Q: What does PBEsol + Landauer transport give for the bcc Mo(110) / 7 atomic planes of bcc W(110) / bcc Mo(110) junction (listed from the bottom up, strained by up to 0.4%, close-packed rows parallel) (remark: the same calculation in r2SCAN missed its lab check on sharp joins of pure metals; an idealized interface)?
A: The AR is 0.401 fΩ m², the electron reflection coefficient R (mean) is 32.4 % and the Landauer G/A is 0.8067 ×10¹⁵ S/m².